Within r²SCAN, substitutional Cr on the Si site at the 90° Shockley partial dislocation in cubic Si (No. 227) (Burgers vector 1/6⟨112⟩, line along ⟨110⟩, glide plane (111), core structure: glide set, with the double-period reconstruction, one defect per 15.4 Å of line) (remark: this method missed its lab check) is found to have a binding energy to the dislocation (positive = attractive) for a mid-gap Fermi level, charge state -1 at the core and 0 in the bulk of 0.74 eV, a defect–dislocation interaction energy at defect charge q = 0, with attraction counted as positive of 0.57 eV and a defect–dislocation interaction energy at defect charge q = -1, with attraction counted as positive of 1.13 eV.
Within r²SCAN, Si on C's site at the C core of the basal 90° Shockley partial in SiC (P63mc) (4H polytype, Burgers vector 1/3⟨1-100⟩, line along ⟨11-20⟩, glide plane (0001), core structure: glide set, with the single-period reconstruction, one defect per 12.3 Å of line) (remark: this method missed its lab check in Si; the clean core has a lower form, which was corrected for) is found to have a defect–dislocation interaction energy at defect charge q = 0, with attraction counted as positive of 2.45 eV and a defect–dislocation interaction energy at defect charge q = +1, with attraction counted as positive of 2.96 eV.